Calculated properties

[DFT-PBEsol] GdCoSi [P4/nmm, No. 129] (remark: without LO-TO splitting): highest zone-center phonon frequency = 364 cm-1